DFT results

According to r2SCAN+rVV10, the Mössbauer signal from 119Sn nuclei in Bi1 Hf1 Sn1 in P4/nmm, No. 129 has a Sn isomer shift relative to CaSnO3 or SnO2 of 1.85 mm/s, a QS(Sn) of 1.66 mm/s, a Vzz(Sn) of -20.0 ×10²¹ V/m² and a (Vxx − Vyy)/Vzz at the Sn site of 0.00.

At the r2SCAN+rVV10 level, the Mössbauer signal from 119Sn nuclei in Ba1 P2 Sn1 in I-42d, No. 122 shows a Sn isomer shift relative to CaSnO3 or SnO2 of 1.55 mm/s, a QS(Sn) of -0.84 mm/s, a Vzz(Sn) of 10.2 ×10²¹ V/m² and a (Vxx − Vyy)/Vzz at the Sn site of 0.00.